Crystal	Space group	Case	Method	Remark	Result
the reaction SiH3CH3* → CH3* + SiH3* on Si-terminated PtSi(011) (axes b < a < c) precovered with 15.8 Si per nm²	-	1.58 nm² cell	harmonic transition-state theory on optB88-vdW//rev-vdW-DF2	the same calculation in rev-vdW-DF2 missed its lab check on clean surfaces' barriers; the search may have missed a lower arrangement of the layer	200 °C forward rate constant, log10(k/s⁻¹) -7.6; 300 °C forward rate constant, log10(k/s⁻¹) -4.2; 400 °C forward rate constant, log10(k/s⁻¹) -1.8; log10 of the reactive sticking coefficient at 300 °C -15.7
theta-Al2O3 (-201) slab model (space group C2/m, 4 cation layers, no substrate)	-	indexing cell: 11.8 × 2.9 × 5.6 Å, adsorbates: none	PBEsol on r2SCAN+rVV10 geometries	not checked against measurements	specific surface energy (mean of both faces) 1.33 J/m2
gas-phase reaction Ru(cymene)(tmm) + CH3 → Ru(cyclo[C(CH(CH2)(CH3))CHCHC(CH3)CHCH])(tmm) + CH4	-	cymene: p-cymene, tmm: trimethylenemethane	PBE0-D3(BJ)//ωB97X-D3(BJ)	the same calculation in ωB97M-V missed its lab check on transition metals' reaction enthalpies	enthalpy of reaction at 298 K -17.9 kJ/mol
tetragonal BaTiO3	P4mm	Si on O's site, on the 1b site with 2 Ti neighbours at a mean 2.05 Å	DD-RSH-CAM	the perfect host is probably unstable at 0 K; this charge state isn't settled	shortest Si–O bond length, q = +6 1.61 Å; Si dopant offset from the lattice site at q = +6 1.66 Å
iridium replacing one aluminum atom 2.2 Å beneath the IrAl(110) surface terminated by aluminum and iridium	-	-	rev-vdW-DF2	-	perpendicular height of iridium measured from the outermost atoms of the clean surface -2.18 Å; Ir displacement from the ideal lattice site 0.07 Å; shortest distance from the Ir atom to another Ir atom 2.57 Å; Ir–Al NN distance 2.95 Å; Bader charge on Ir -0.23 e; maximum relaxation distance of any host atom 0.13 Å
SnO2 glass	-	one H2 molecule, at one cell's bottleneck, in a ring of 5 Sn and 5 O atoms, centred 1.66 Å from the nearest atom of the undisturbed glass, closest contact H to O 1.70 Å, at the transition state	r2SCAN+rVV10	a learned potential made the glass; for the intact gas, which may also react with the glass	largest harmonic wavenumber of the guest species with the host immobilized 4100 cm^-1; rigid-host harmonic frequency ω of guest mode 2 (in descending order of frequency) 920 cm^-1; rigid-host harmonic frequency ω of guest mode 3 (in descending order of frequency) 820 cm^-1; 4th highest harmonic frequency of the guest (host atoms fixed) 620 cm^-1; 5th highest harmonic frequency of the guest (host atoms fixed) 510 cm^-1
gas-phase reaction Mo(MeCp)(CO)2(NO) + SiH(OSiH3)3 → MoH(CO)2(NO) + Si(OSiH3)3(cyclo[C(CH3)CHCHCHCH])	-	second reactant: a molecular model of a hydride; surface modeled: silica	ωB97M-V//ωB97X-D3(BJ)	not checked against measurements	enthalpy of reaction at 298 K 290.3 kJ/mol; Δ_rG(100 °C, 1 bar) 282.6 kJ/mol; Δ_rG(200 °C, 1 bar) 280.0 kJ/mol; Δ_rG(300 °C, 1 bar) 277.1 kJ/mol; Δ_rG(400 °C, 1 bar) 274.1 kJ/mol
reaction Ir(C2H4)2(acac)* → Ir(C2H4)(acac)* + C2H4* on Ir(211) precovered with 4.4 Al per nm²	-	1.82 nm² cell, acac: acetylacetonate	harmonic transition-state theory on rev-vdW-DF2	this method missed its lab check on clean surfaces' barriers; an adsorbed state may be short-lived; DFT didn't follow the whole path; may be too fast, as any rise to the separated fragments isn't counted	200 °C forward rate constant, log10(k/s⁻¹) 7.5; 300 °C forward rate constant, log10(k/s⁻¹) 8.7; 400 °C forward rate constant, log10(k/s⁻¹) 9.5
substrate-free Hf0.5Zr0.5O2 film 8 cation layers thick, cut parallel to the (112) plane of the tetragonal P42/nmc crystal	-	Miller indices referred to a 3.6 × 3.6 × 5.2 Å cell, alternating Hf and Zr planes, 3 HCl adsorbed per 37 Å² cell on each surface	PBEsol on r2SCAN+rVV10 geometries	not checked against measurements; it may have no barrier to the lower form; only metastable	specific surface energy (mean of both faces, relative to the crystal and free HCl at 0 K) -0.37 J/m2; energy with respect to the bulk monoclinic (P21/c) phase and isolated HCl at 0 K 0.3 meV per cation
bare diamond(100) with an (2×1) reconstruction of symmetric dimers	-	O atom (bonded to C, and to C of the surface; accepting an H bond from O) of intact adsorbed acetylacetone (enol), adsorbate coverage of 0.99 per nm²	r2SCAN ΔSCF on r2SCAN+rVV10 geometries	not checked against measurements; at best metastable, as a reacted form is lower	O 1s binding energy shift relative to O bonded to C in gas-phase acetylacetone 0.77 eV; initial-state part of the O 1s shift (relative to O bonded to C in gaseous Hacac) 2.23 eV; O 1s CLS, final-state (screening) term, relative to O bonded to C in gaseous Hacac -1.46 eV
low-cristobalite SiO2(101) (single-silanol coverage: 4.9 nm⁻²)	-	band of the symmetric Hf-C stretch of CH bonded to two C and Hf (mixed with the skeletal bend at Hf bonded to five C and three O; one mode per cell) at the reacting site before the step O-Hf(C5H5)(OH)2* + H2O → O-Hf(OH)3* + CpH (earlier: HfCp(NMe2)3 binds at O-H and loses NMe2 as HNMe2, then H2O replaces the grafted group's NMe2 with OH, releasing HNMe2 (twice)), in-plane cell area of 1.6 nm²	r2SCAN+rVV10	such values missed their lab check in r2SCAN+rVV10; less sure, as it couples to atoms that were held	vibrational frequency in the harmonic approximation 301 cm^-1; harmonic frequency ω of the deuterated analog (D for H) 287 cm^-1
Ru2Al3	I4/mmm	freestanding nanowire (growth direction [110], diameter 1.09 nm), 30 atoms/cell, cell formula Al18Ru12	DFT-r2SCAN	this method missed its lab check on elements' work functions; magnetic here, unlike the bulk, perhaps spuriously	work function Φ 4.13 eV
antipolar Pbca-HfO2 with 6.25% of the host cations replaced by erbium and 1.56% of the oxygen sites left vacant to compensate	-	ε_xx = ε_yy = -2% referred to the polar phase's (111) plane, this phase's own lowest-energy orientation, one SQS realization, Hf30Er2O63	r2SCAN+rVV10	not checked against measurements	shortest axis of the pseudocubic unit cell 4.992 Å; median of the three pseudocubic lattice parameters 5.034 Å; longest cell edge in the pseudocubic setting 5.185 Å
cubic Y2O3	Ia-3	Si on Y's site next to a vacancy of Y, charge -1, spin 1/2, on the Y site with 6 O at a mean 2.28 Å and the Y site with 6 O at a mean 2.28 Å, about C1 symmetry	DD-PBE0 on HSE06 geometries	this charge is never the stable one	integrated spin density summed over all O sites 1.02 electrons; integrated spin density summed over all Si sites 0.00 electrons; integrated spin density summed over all Y sites -0.02 electrons
gaseous SiF3(iPr-amd)	-	name: (N,N'-diisopropylacetamidinato)trifluorosilane	binary-encounter-Bethe (BEB) theory on G0W0 levels//ωB97X-D3(BJ)	not checked against measurements	total electron-impact ionization cross section Q_ion(70 eV) 30.8 Å²; total electron-impact ionization cross section Q_ion(100 eV) 30.8 Å²; total electron-impact ionization cross section Q_ion(200 eV) 25.5 Å²; total electron-impact ionization cross section Q_ion(500 eV) 15.4 Å²; total electron-impact ionization cross section Q_ion(1000 eV) 9.46 Å²
the reactant complex of the gas-phase ligand exchange Sn(N(CH3)2)4 + BH3 → SnH(N(CH3)2)3 + BH2N(CH3)2	-	singlet	ωB97X-D3(BJ)	-	tin–nitrogen distance for the bond that the reaction cleaves 2.11 Å; Mayer bond order of the reaction's scissile Sn–N bond 0.61; boron–hydrogen distance for the bond that the reaction cleaves 1.23 Å; Mayer bond order of the reaction's scissile B–H bond 0.88; r(Sn–H) for the bond made in the reaction 2.63 Å; MBO(Sn–H) for the bond formed during the reaction 0.08